First-principles data

r2SCAN on r2SCAN+rVV10 geometries run on hydroxylated monoclinic (-111) HfO2 with surface densities of 2.3 × 10¹⁴ cm⁻² terminal OH, 2.3 × 10¹⁴ cm⁻² bridging OH and 2.3 × 10¹⁴ cm⁻² H2O, C atom (in C8H24N4Ta; bonded to 3 H and N; one of 8 alike) of the adsorbed product of the step O-H* + Ta(NMe2)5 → O-Ta(NMe2)4* + HNMe2, coverage 0.76 per nm² (remark: the product may have lower forms) finished: C Bader charge (ground state) = 0.30 e, Bader charge of C with the core hole (hole charge included) = -0.79 e, adsorbate's uptake of Bader electrons in response to core ionisation (overstates the charge transfer) = 0.12, full span of initial-state C 1s XPS shifts within the set of like atoms (highest − lowest) = 0.85 eV